- Bi3InS3Se3 (Cm, monoclinic), substitutional I on the Se site (next to 6 Bi), 1/9 substitution: r²SCAN calculated maximum bandgap in the neighbourhood of the Fermi energy 0.750 eV, calculated gap between the highest occupied and lowest unoccupied levels 0.000 eV
- antiperovskite lithium oxybromide, neutral native Li interstitial, 40-atom supercell: PBEsol calculated maximum bandgap in the neighbourhood of the Fermi energy 4.214 eV, calculated gap between the highest occupied and lowest unoccupied levels 0.000 eV
- ordered Hf0.5Zr0.5O2 (P-4m2, tetragonal): PBE calculated maximum bandgap in the neighbourhood of the Fermi energy 4.346 eV, calculated gap between the highest occupied and lowest unoccupied levels 4.346 eV
- 4H-silicon carbide (P6_3mc, hexagonal), substitutional Ga on the Si site (site 2 of 2), 1/16 substitution: PBE calculated maximum bandgap in the neighbourhood of the Fermi energy 1.955 eV, calculated gap between the highest occupied and lowest unoccupied levels 0.000 eV; vs experimental value: undoped SiC (4H, P63mc): band gap = 3.28 eV (300 K)
- H12CrN4Cl2I (C2/m, monoclinic), substitutional S on the Cl site, 1/4 substitution: PBE calculated maximum bandgap in the neighbourhood of the Fermi energy 1.191 eV, calculated gap between the highest occupied and lowest unoccupied levels 0.140 eV
- Mg5ZnS6 (Cmmm, orthorhombic), neutral Mg vacancy (site 2 of 3), 24-atom supercell: PBEsol (remark: doubtful: the moment doesn't fit the electron count, so bands are partly filled on this k-mesh) calculated maximum bandgap in the neighbourhood of the Fermi energy 1.433 eV, calculated gap between the highest occupied and lowest unoccupied levels 0.000 eV
- InAlN2 (P3m1), Ga substituting for Al (site 1 of 3), 1 in 9: PBE0@PBE calculated maximum bandgap in the neighbourhood of the Fermi energy 2.279 eV, calculated gap between the highest occupied and lowest unoccupied levels 2.279 eV; vs experimental value: Al0.5In0.5N (alloy, wurtzite, P63mc): optical gap = 2.56 eV (film, sputtered on sapphire, degenerate n-type 10^20-10^21 cm-3, Burstein-Moss shifted)
- zincblende gallium phosphide, neutral antisite Ga on the P sublattice, 32-atom supercell: PBEsol (remark: doubtful: the moment doesn't fit the electron count, so bands are partly filled on this k-mesh) calculated maximum bandgap in the neighbourhood of the Fermi energy 0.849 eV, calculated gap between the highest occupied and lowest unoccupied levels 0.000 eV; vs experimental value: undoped GaP (zincblende, F-43m): band gap = 2.25 eV (indirect)
- Na2SnWO6 (R-3, rhombohedral), substitutional Nb on the W site, 1/4 substitution: PBE calculated maximum bandgap in the neighbourhood of the Fermi energy 2.826 eV, calculated gap between the highest occupied and lowest unoccupied levels 0.000 eV
- Rb2GeS3 (C2/m, monoclinic): HSEsol calculated maximum bandgap in the neighbourhood of the Fermi energy 3.284 eV, calculated gap between the highest occupied and lowest unoccupied levels 3.284 eV
- YLuF6 (P2/m, monoclinic): HSE06@PBE calculated maximum bandgap in the neighbourhood of the Fermi energy 9.892 eV, calculated gap between the highest occupied and lowest unoccupied levels 9.892 eV
- Na2CdSiO4 (C2221): HSE06@PBE calculated maximum bandgap in the neighbourhood of the Fermi energy 4.090 eV, calculated gap between the highest occupied and lowest unoccupied levels 4.090 eV
- hafnia (HfO2) (P4_2/nmc, tetragonal), substitutional F on the O site, x_F = 25%: PBE (remark: doubtful) calculated maximum bandgap in the neighbourhood of the Fermi energy 3.709 eV; vs experimental value: undoped HfO2 (phase not stated): band gap = 5.8 eV (approximate value)
- ordered Hf0.25Ti0.75O2 (Immm, orthorhombic), neutral antisite Hf on the Ti sublattice (site 2 of 2), 36-atom supercell: PBE+U calculated maximum bandgap in the neighbourhood of the Fermi energy 2.305 eV, calculated gap between the highest occupied and lowest unoccupied levels 2.305 eV
- AgCu7O4 (P2/m), neutral Cu vacancy (site 2 of 4), 24-atom cell: LDA calculated maximum bandgap in the neighbourhood of the Fermi energy 0.479 eV, calculated gap between the highest occupied and lowest unoccupied levels 0.000 eV
- ordered Mg0.5Zn0.5GeO3 (R3, rhombohedral), substitutional Bi on the Zn site, 1/4 substitution: PBEsol calculated maximum bandgap in the neighbourhood of the Fermi energy 2.316 eV, calculated gap between the highest occupied and lowest unoccupied levels 0.000 eV